Calculated properties

transition-state theory on RPBE//r2SCAN+rVV10 predicts that the etch step *Pt + *Br → PtBr(g) (the Pt is an adatom, and takes Br from the terrace) on (111) surface of platinum carrying 0.9 Br per nm² on the terrace (1.07 nm² slab cell) (remark: not checked against measurements; another form of the site takes a further ligand with no barrier; its electronic state is in doubt; the products lie above the transition state; the saddle may be that of another motion) has a base-10 logarithm of the rate constant over the barrier, in s⁻¹, at 25 °C of 11.6, a base-10 logarithm of the rate constant over the barrier, in s⁻¹, at 250 °C of 12.1 and a base-10 logarithm of the rate constant over the barrier, in s⁻¹, at 600 °C of 12.3.